Calculations on a freestanding 0.44-nm-thick (10-10)-oriented thin film of trigonal Al3Pd2 in #164 (4 atomic layers, Al-terminated on both sides, T = 300 K, transport along [1-210]) with r²SCAN (remark: not checked against measurements; very sensitive to the Fermi level) yield a ballistic conductance per width (Fermi level shifted by -0.2 eV) of 2.11 G₀/nm, a ballistic conductance per width (Fermi level shifted by -0.1 eV) of 1.28 G₀/nm, a ballistic conductance per width (Fermi level shifted by +0.1 eV) of 4.46 G₀/nm and a ballistic conductance per width (Fermi level shifted by +0.2 eV) of 4.64 G₀/nm.
With RPBE on rescaled r2SCAN geometries, we obtain for a freestanding 1.75-nm-thick (100)-oriented thin film of cubic CoSi in #198 (32-atomic-layer slab, both sides Co/Si-terminated and cleaved 0.87 Å above the next Co/Si plane, top side covered by an ordered N overlayer (5.2 atoms nm⁻²), at 300 K, current parallel to the less conductive in-plane <100> axis) (remark: not checked against measurements; functionals differ widely on its moments) a ballistic conductance per width of 3.32 G₀/nm, a ballistic conductance per cross-sectional area of 0.145 ×10¹⁵ S/m², a ratio to the bulk's ballistic conductance per area of 1.92, a ratio to the bulk's conductivity (at the same constant relaxation time) of 1.48, a share of the ballistic conductance in the majority spin channel of 53 % and a ratio to the clean film's ballistic conductance (along the same crystal direction) of 0.802.
Calculations on a freestanding 1.1-nm-thick (11-20)-oriented thin film of hexagonal Co in #194 (9-atomic-layer film with current flowing along [0001] at 300 K) with RPBE on rescaled PBEsol geometries (remark: not checked against measurements; a lower magnetic state may have been missed) yield a ballistic conductance per width of 14.9 G₀/nm, a ballistic conductance per cross-sectional area of 1.02 ×10¹⁵ S/m², a ratio to the bulk's ballistic conductance per area of 0.764, a ratio to the bulk's conductivity (at the same constant relaxation time) of 0.796 and a share of the ballistic conductance in the majority spin channel of 44 %.
Calculations on a freestanding 0.64-nm-thick (11-20)-oriented thin film of hexagonal Al3Ir in #194 (3-atomic-layer film with current flowing along [0001] at 300 K) with r²SCAN (remark: not checked against measurements) yield a ballistic conductance per width of 3.38 G₀/nm, a ballistic conductance per cross-sectional area of 0.409 ×10¹⁵ S/m², a ratio to the bulk's ballistic conductance per area of 1.23 and a ratio to the bulk's conductivity (at the same constant relaxation time) of 1.03.
With PBEsol on rescaled r2SCAN geometries, we obtain for a freestanding 0.67-nm-thick (100)-oriented thin film of tetragonal NbP in #109 (4 atomic planes, ordered array of 2.6 F adatoms per nm² on the upper surface, at 300 K, current flow in the [010] direction) (remark: not checked against measurements) a ballistic conductance per width (Fermi level shifted by -0.2 eV) of 3.84 G₀/nm, a ballistic conductance per width (Fermi level shifted by -0.1 eV) of 3.29 G₀/nm, a ballistic conductance per width (Fermi level shifted by +0.1 eV) of 3.72 G₀/nm and a ballistic conductance per width (Fermi level shifted by +0.2 eV) of 3.05 G₀/nm.
Calculations on a freestanding 2.9-nm-thick (100)-oriented thin film of cubic Al2Au in #225 (19 atomic layers, Al-terminated on both sides, T = 300 K, transport along [011]) with RPBE on rescaled r2SCAN geometries (remark: not checked against measurements) yield a ballistic conductance per width of 27.9 G₀/nm, a ballistic conductance per cross-sectional area of 0.733 ×10¹⁵ S/m², a ratio to the bulk's ballistic conductance per area of 1.05 and a ratio to the bulk's conductivity (at the same constant relaxation time) of 0.869.
Calculations on a free-standing 1.11 nm thick (001) film of NiSi in Pnma (16 atomic layers, both faces Si-terminated and cut 0.59 Å above the next Ni layer, with 5.9 N atoms/nm² adsorbed in an ordered layer on the top face, 300 K, current along [010]) with RPBE on rescaled r2SCAN geometries (remark: not checked against measurements) yield a ballistic conductance per width (Fermi level shifted by -0.2 eV) of 9.43 G₀/nm, a ballistic conductance per width (Fermi level shifted by -0.1 eV) of 9.15 G₀/nm, a ballistic conductance per width (Fermi level shifted by +0.1 eV) of 8.50 G₀/nm and a ballistic conductance per width (Fermi level shifted by +0.2 eV) of 7.53 G₀/nm.
With PBEsol on rescaled r2SCAN geometries, we obtain for a freestanding 1.16-nm-thick (111)-oriented thin film of cubic CTa in #225 (9 atomic layers, Ta-terminated on both sides, T = 300 K, transport along [1-21]) (remark: not checked against measurements) a ballistic conductance per width (Fermi level shifted by -0.2 eV) of 8.11 G₀/nm, a ballistic conductance per width (Fermi level shifted by -0.1 eV) of 6.54 G₀/nm, a ballistic conductance per width (Fermi level shifted by +0.1 eV) of 8.03 G₀/nm and a ballistic conductance per width (Fermi level shifted by +0.2 eV) of 9.19 G₀/nm.
Calculations on a freestanding 0.61-nm-thick (110)-oriented thin film of cubic AlMo3 in #223 (7-atomic-layer slab, both surfaces Mo-terminated, unrelaxed spacing of 0.87 Å to the subsurface Al layer, T = 300 K, transport along [001]) with RPBE on rescaled r2SCAN geometries (remark: not checked against measurements; functionals differ widely on its moments) yield a ballistic conductance per width of 7.86 G₀/nm, a ballistic conductance per cross-sectional area of 0.986 ×10¹⁵ S/m², a ratio to the bulk's ballistic conductance per area of 1.75, a ratio to the bulk's conductivity (at the same constant relaxation time) of 1.30 and a share of the ballistic conductance in the majority spin channel of 53 %.
Calculations on a freestanding 4.09-nm-thick (110)-oriented thin film of tetragonal Si2W in #139 (18-atomic-layer film with current flowing along [1-10] at 300 K) with RPBE on rescaled r2SCAN geometries (remark: not checked against measurements) yield a ballistic conductance per width of 12.4 G₀/nm, a ballistic conductance per cross-sectional area of 0.232 ×10¹⁵ S/m², a ratio to the bulk's ballistic conductance per area of 1.75 and a ratio to the bulk's conductivity (at the same constant relaxation time) of 0.959.
Calculations on a freestanding 1.91-nm-thick (001)-oriented thin film of orthorhombic RhSi in #62 (24-atomic-layer slab, both surfaces Si-terminated, unrelaxed spacing of 0.93 Å to the subsurface Rh layer, T = 300 K, transport along [100]) with PBEsol on rescaled r2SCAN geometries (remark: not checked against measurements) yield a ballistic conductance per width of 2.84 G₀/nm, a ballistic conductance per cross-sectional area of 0.116 ×10¹⁵ S/m², a ratio to the bulk's ballistic conductance per area of 0.968 and a ratio to the bulk's conductivity (at the same constant relaxation time) of 0.886.
Calculations on a freestanding 0.29-nm-thick (110)-oriented thin film of tetragonal SiTa2 in #140 (3-atomic-layer slab, both surfaces Ta-terminated, unrelaxed spacing of 0.75 Å to the subsurface Si layer, T = 300 K, transport along [001]) with RPBE on rescaled r2SCAN geometries (remark: not checked against measurements; the relaxation wasn't fully converged; functionals differ widely on its moments; another spin state competes) yield a ballistic conductance per width of 3.97 G₀/nm, a ballistic conductance per cross-sectional area of 1.05 ×10¹⁵ S/m², a ratio to the bulk's ballistic conductance per area of 2.11, a ratio to the bulk's conductivity (at the same constant relaxation time) of 1.94 and a share of the ballistic conductance in the majority spin channel of 49 %.
Calculations on a freestanding 2.27-nm-thick (110)-oriented thin film of cubic RuSi in #221 (11-atomic-layer film with current flowing along [1-10] at 300 K) with RPBE on rescaled r2SCAN geometries (remark: not checked against measurements) yield a ballistic conductance per width of 13.4 G₀/nm, a ballistic conductance per cross-sectional area of 0.453 ×10¹⁵ S/m², a ratio to the bulk's ballistic conductance per area of 1.03 and a ratio to the bulk's conductivity (at the same constant relaxation time) of 0.803.
With PBEsol + non-self-consistent spin-orbit coupling on rescaled r2SCAN geometries, we obtain for a freestanding 1.19-nm-thick (10-10)-oriented thin film of hexagonal Re in #194 (10 atomic layers, both surfaces Re-terminated and cleaved 0.80 Å above the next layer, T = 300 K, transport along [0001]) (remark: not checked against measurements) a ballistic conductance per width of 13.3 G₀/nm, a ballistic conductance per cross-sectional area of 0.863 ×10¹⁵ S/m², a ratio to the bulk's ballistic conductance per area of 0.868 and a ratio to the bulk's conductivity (at the same constant relaxation time) of 0.507.
Calculations on a freestanding 1.17-nm-thick (001)-oriented thin film of tetragonal AsTa in #109 (8-atomic-layer asymmetric slab, ordered F adsorption on the Ta-terminated top side at 8.4 × 10¹⁴ atoms/cm², 300 K, conduction along the high-conductance in-plane <100> axis) with PBEsol + non-self-consistent spin-orbit coupling on rescaled r2SCAN geometries (remark: not checked against measurements) yield a ballistic conductance per width of 6.02 G₀/nm, a ballistic conductance per cross-sectional area of 0.401 ×10¹⁵ S/m², a ratio to the bulk's ballistic conductance per area of 12.1 and a ratio to the bulk's conductivity (at the same constant relaxation time) of 11.0.
With RPBE on rescaled r2SCAN geometries, we obtain for a free-standing 0.9 nm thick (100) film of HfN in Fm-3m (4 atomic layers, 300 K, current along [011]) (remark: not checked against measurements) a ballistic conductance per width of 12.9 G₀/nm, a ballistic conductance per cross-sectional area of 1.10 ×10¹⁵ S/m², a ratio to the bulk's ballistic conductance per area of 0.973 and a ratio to the bulk's conductivity (at the same constant relaxation time) of 0.740.
Calculations on a freestanding 0.45-nm-thick (001)-oriented thin film of orthorhombic AlCu3 in #59 (a shorter than b, 4 atomic layers, Al/Cu-terminated on both faces, cut 0.77 Å above the next Cu layer, 300 K, current along [010]) with RPBE on rescaled r2SCAN geometries (remark: not checked against measurements) yield a ballistic conductance per width of 7.87 G₀/nm, a ballistic conductance per cross-sectional area of 1.33 ×10¹⁵ S/m², a ratio to the bulk's ballistic conductance per area of 1.40 and a ratio to the bulk's conductivity (at the same constant relaxation time) of 1.49.
With PBEsol on rescaled r2SCAN geometries, we obtain for a freestanding 1.37-nm-thick (112)-oriented thin film of tetragonal Al3Ti in #139 (D0₂₂ structure, 6 atomic layers, 300 K, current along [11-1]) (remark: not checked against measurements; functionals differ widely on its moments) a ballistic conductance per width of 6.96 G₀/nm, a ballistic conductance per cross-sectional area of 0.394 ×10¹⁵ S/m², a ratio to the bulk's ballistic conductance per area of 0.766 and a ratio to the bulk's conductivity (at the same constant relaxation time) of 0.465.
Calculations on a free-standing 2.39 nm thick (110) film of ScAl in Pm-3m (10 atomic layers, 300 K, current along [1-10]) with PBEsol on rescaled r2SCAN geometries (remark: not checked against measurements) yield a ballistic conductance per width of 11.3 G₀/nm, a ballistic conductance per cross-sectional area of 0.370 ×10¹⁵ S/m², a ratio to the bulk's ballistic conductance per area of 0.970 and a ratio to the bulk's conductivity (at the same constant relaxation time) of 0.778.
With PBEsol on rescaled r2SCAN geometries, we obtain for a freestanding 1.13-nm-thick (11-20)-oriented thin film of hexagonal MoP in #187 (7 atomic planes, ordered array of 5.6 N adatoms per nm² on the upper surface, at 300 K, current flow in the [1-100] direction) (remark: not checked against measurements; functionals differ widely on its moments) a ballistic conductance per width (Fermi level shifted by -0.2 eV) of 4.20 G₀/nm, a ballistic conductance per width (Fermi level shifted by -0.1 eV) of 4.44 G₀/nm, a ballistic conductance per width (Fermi level shifted by +0.1 eV) of 4.60 G₀/nm and a ballistic conductance per width (Fermi level shifted by +0.2 eV) of 3.84 G₀/nm.
With RPBE on rescaled r2SCAN geometries, we obtain for a freestanding 0.71-nm-thick (001)-oriented thin film of tetragonal Al3Ru2 in #139 (5-atomic-layer slab, both surfaces Al-terminated, unrelaxed spacing of 1.26 Å to the subsurface Ru layer, T = 300 K, transport along [110]) (remark: not checked against measurements) a ballistic conductance per width of 4.17 G₀/nm, a ballistic conductance per cross-sectional area of 0.447 ×10¹⁵ S/m², a ratio to the bulk's ballistic conductance per area of 0.892 and a ratio to the bulk's conductivity (at the same constant relaxation time) of 1.18.
With PBEsol on rescaled r2SCAN geometries, we obtain for a freestanding 1.19-nm-thick (111)-oriented thin film of cubic Ag in #225 (5 atomic planes, ordered array of 6.9 O adatoms per nm² on the upper surface, at 300 K, current flow in the [10-1] direction) (remark: not checked against measurements) a ballistic conductance per width of 9.40 G₀/nm, a ballistic conductance per cross-sectional area of 0.623 ×10¹⁵ S/m², a ratio to the bulk's ballistic conductance per area of 0.673, a ratio to the bulk's conductivity (at the same constant relaxation time) of 0.417, a share of the ballistic conductance in the majority spin channel of 52 % and a ratio to the clean film's ballistic conductance (along the same crystal direction) of 0.671.
Calculations on a freestanding 1.3-nm-thick (0001)-oriented thin film of hexagonal NTa in #187 (conduction along [11-20] at 300 K, ordered array of 6.7 hydrogen adatoms per nm² on the upper face of 9 atomic layers ending in tantalum on both sides) with PBEsol on rescaled r2SCAN geometries (remark: not checked against measurements; a slightly lower magnetic state may exist) yield a ballistic conductance per width (Fermi level shifted by -0.2 eV) of 6.56 G₀/nm, a ballistic conductance per width (Fermi level shifted by -0.1 eV) of 5.85 G₀/nm, a ballistic conductance per width (Fermi level shifted by +0.1 eV) of 5.04 G₀/nm and a ballistic conductance per width (Fermi level shifted by +0.2 eV) of 4.55 G₀/nm.
With PBEsol on rescaled r2SCAN geometries, we obtain for a free-standing 1.88 nm thick (110) film of PtAl2 in Fm-3m (9 atomic layers, 300 K, current along [1-10]) (remark: not checked against measurements) a ballistic conductance per width of 16.0 G₀/nm, a ballistic conductance per cross-sectional area of 0.660 ×10¹⁵ S/m², a ratio to the bulk's ballistic conductance per area of 0.742 and a ratio to the bulk's conductivity (at the same constant relaxation time) of 0.569.